At the r2SCAN+rVV10 level, the reaction MoO2Br* + H2 → MoHO2* + HBr on disordered RuO2 layer on Ru(0001), with 3.8 OH per nm² (a model of ruthenium's native oxide), carrying the product of O-H* + MoO2Br2 → O-MoO2Br* + HBr (in-plane cell area 1.57 nm²) (remark: one patch of a glass that a learned potential made) shows a Bader charge of the reacting Mo atom at the transition state of 2.55 e and a Bader charge of the reacting Br atom at the transition state of -0.46 e.
According to r2SCAN+rVV10, the reaction MoOF3* + H2 → MoHF3(OH)* on O-terminated TiN(111) (a complete O layer on the sites of the next N layer, H on a third of the O) carrying the product of O-H* + MoOF4 → O-MoOF3* + HF (in-plane cell area 0.93 nm²) has a Bader charge of the reacting Mo atom at the transition state of 2.61 e and a Bader charge of the reacting O atom at the transition state of -1.00 e.
According to r2SCAN+rVV10, the reaction MoCl5 → MoCl4* + Cl* at a full inhibitor layer of (dimethylamino)trimethylsilane (bound by SiMe3(NMe2) → SiC5H14N* + ½ H2; 2.0 per nm²), less one molecule per cell, on clean (111) surface of rhodium (in-plane cell area 0.99 nm²) (remark: r2SCAN+rVV10's magnetism here may be an artefact) has a Bader charge of the reacting Mo atom at the transition state of 1.56 e and a Bader charge of the reacting Cl atom at the transition state of -0.49 e.
According to r2SCAN+rVV10, the reaction MoCl5 → MoCl4* + Cl* at a full inhibitor layer of butanethiol (bound by BuSH → C4H9S* + ½ H2; 5.4 per nm²) on bare Pt(111) (1.67 nm² cell) (remark: an unconfirmed saddle; includes a rearrangement of the surface; the inhibitors move aside, over an unknown barrier) has a Bader charge of the reacting Mo atom at the transition state of 1.70 e and a Bader charge of the reacting Cl atom at the transition state of -0.47 e.
At the r2SCAN+rVV10 level, the reaction MoO2Cl2 → MoO2Cl* + Cl* on Co(0001)-(1×1)-H with H in fcc sites (in-plane cell area 0.84 nm²) (remark: an unconfirmed saddle) shows a Bader charge of the reacting Mo atom at the transition state of 2.26 e and a Bader charge of the reacting Cl atom at the transition state of -0.49 e.
At the r2SCAN+rVV10 level, the reaction Hf(MeCp)2Me2 → HfC12H13* + H* + CH3* + CH3* (in which further bonds part too; Hf(MeCp)2Me2 = dimethylbis(methylcyclopentadienyl)hafnium) on clean (110) surface of molybdenum (in-plane cell area 1.12 nm²) (remark: crowded by its periodic images; other bonds change too) shows a Bader charge of the reacting Mo atom at the transition state of 0.25 e, a Bader charge of the reacting C atom at the transition state of -0.42 e and a Bader charge of the reacting H atom at the transition state of -0.16 e.
At the r2SCAN+rVV10 level, the reaction MoO2(acac)* + H2 → MoHO2* + Hacac on a-TiO2/O-MoO2(acac)* with 4.1 OH nm⁻², formed via O-H* + MoO2(acac)2 → O-MoO2(acac)* + Hacac (in-plane cell area 1.46 nm²) (remark: one patch of a glass that a learned potential made; the precursor's own reaction is doubtful) shows a Bader charge of the reacting Mo atom at the transition state of 2.70 e.
According to r2SCAN+rVV10, the reaction MoO2(acac)* + H2 → MoHO2* + Hacac on Cu2O(100) with 5.6 bridging OH per nm² (a model of copper's native oxide), carrying the product of O-H* + MoO2(acac)2 → O-MoO2(acac)* + Hacac (1.43 nm² cell) (remark: the precursor's own reaction is doubtful) has a Bader charge of the reacting Mo atom at the transition state of 2.57 e.